Simulation summary

r2SCAN gives Ga3Mg9Ca [C2/m] an electrons per atom (filled shells, Ga 4s) of 1.6, a band centre from the Fermi level (filled shells, Ga 4s) of -6.25 eV, an electrons per atom (filled shells, Ga 4p) of 3.4 and a band centre from the Fermi level (filled shells, Ga 4p) of -2.77 eV.